First-principles data

With harmonic transition-state theory on r2SCAN+rVV10//rev-vdW-DF2, we obtain for the reaction cyclo[C(CCH)CCHCHCHCH]* → cyclo[C(C)CCHCHCHCH]* + CH* on Mo(110) precovered with 10.7 O per nm² (surface cell area 1.12 nm²) (remark: the same calculation in rev-vdW-DF2 missed its lab check on clean surfaces' barriers; the layer rearranges into a higher form than its reference, and a lower one may exist; the layer has a lower arrangement that the search missed; the barrier may be too high, as the path starts above the reactants' lowest state) a log10 of the rate constant of the forward reaction in s⁻¹ at 200 °C of -2.4, a log10 of the rate constant of the forward reaction in s⁻¹ at 300 °C of 0.2 and a log10 of the rate constant of the forward reaction in s⁻¹ at 400 °C of 2.1.